Simulation summary

Al₂AsGaSb₂ [No. 119] by HSE => computed smallest direct gap 1.079 eV
CdSeTe₃Zn₃ [No. 8] by HSE => volume 29 Å³ per atom
GeOSe₂Sr(100) slab [No. 19], d_slab = 7.0 Å by HISS => electron affinity 2.7 eV
CdIn2O4 [I41/amd], Ru substituting for In, 1 in 8 by WC (remark: doubtful: the moment doesn't fit the electron count, so bands are partly filled on this k-mesh) => computed widest gap near the Fermi level 1.149 eV, computed gap between filled and empty levels 0.000 eV
Ta-Nb compound TaNb₄ [No. 87], (001) surface, d_slab = 8.2 Å by r²SCAN => work function 3.6 eV
TiRu₄Ge₃ (titanium ruthenium germanide) [No. 139], (100) surface, d_slab = 6.4 Å by r²SCAN => mean distance to the nearest neighbour 2.525 Å, distance between the film's outermost nuclei 4.657 Å, shortest distance between two atoms 2.470 Å
AgCu₃Se₈Zn₂Zr₂ [No. 5] by GGA-PBEsol => mean distance from Cu to its 4 nearest neighbours 2.399 Å, mean distance from Ag to its 4 nearest neighbours 2.608 Å
Mg-Zr-Ti compound Mg₂ZrTi, (110)-oriented slab, around 8 angstroms thick, outermost magnesium swapped out for zinc by HSE => computed band gap 0.0 eV
Ti₃VO₈ (titanium vanadium oxide) [No. 71], (010) surface, d_slab = 9.7 Å by GGA-PBEsol => net moment 0.1 μB per atom
Sr4Pd8In3Ga [Fmm2] by r²SCAN => energy of formation -0.7 eV per atom
Pb₄STe₃(100) slab [No. 12], d_slab = 21.8 Å by LDA => electron affinity 4.6 eV
TiWN2 [P3m1] by PET-MAD-S 1.6 (machine-learned potential) => volume 12 Å³ per atom
Hf2PtNiSi2 [R3m] by HSE12s => computed band gap 1.0 eV
Sc-W-Rh compound Sc₂WRh₉ [No. 123] by rMS-RPBEl => density of states within about 0.4 eV of the Fermi level 0.810 states/eV per atom
CdZn4Te5 [I-4], (100) surface, 14.6 Å film by GGA-PBEsol => electron affinity 4.0 eV
Ca-Pd-Ag compound Ca₃Pd₂Ag [No. 123], neutral calcium vacancy (V_Ca) (13-fold site), cell size N_atoms = 24 by r²SCAN+SOC => density of states within about 0.4 eV of the Fermi level 0.360 states/eV per atom
Zr8NO2 [P-3m1] by HSE => density of states within about 0.4 eV of the Fermi level 0.580 states/eV per atom
AsCaMgSbSr(100) slab [No. 36], d_slab = 9.0 Å by HISS (remark: doubtful: it includes the strain energy of another functional's geometry) => surface energy 0.9 J/m²
K₃Ta₂BiO₉ (potassium tantalum bismuth oxide) [No. 164], zirconium substitutional on tantalum (Zr_Ta), sublattice concentration 1/4 by DD-RSH-CAM => computed gap between filled and empty levels 0.000 eV, largest spin moment on one atom 0.184 μB
MgZr2Rh [P4mm], (110) surface, 9.1 Å film by r²SCAN => mean distance to the nearest neighbour 2.767 Å, distance between the film's outermost nuclei 6.908 Å, shortest distance between two atoms 2.591 Å
S₇Sn₂TeW₂ [No. 1] by HSE => computed band gap 0.0 eV
AlInPSb [No. 156], neutral phosphorus-on-antimony antisite (P_Sb), 36-atom cell, chemical potentials of the pure elements by LAK (remark: doubtful: it includes the strain energy of another functional's geometry) => defect formation energy -1.3 eV
Ca₃ZnAl₃Ge₂ (calcium zinc aluminum germanide) [No. 189], (101̄0) surface, d_slab = 18.1 Å by GGA-PBEsol => surface energy 1.0 J/m²
La₂Al₂Se (lanthanum aluminum selenide) [No. 166] by GGA-PBEsol => elastic constant C33 85.11 GPa, elastic constant C44 57.41 GPa, Poisson's ratio (Hill average) 0.230, longitudinal speed of sound in a polycrystal 4.949 km/s, transverse speed of sound in a polycrystal 2.932 km/s, elastic Debye temperature 327.2 K